| crystal | space group | functional | birefringence at 589 nm (if below the direct band gap) | sub-direct-gap refractive index n(589 nm) |
|---|---|---|---|---|
| Ti3O3N2 | Cmcm | r²SCAN with independent particles and HSE06's gap, at 589 nm | 0.409 | 2.81 |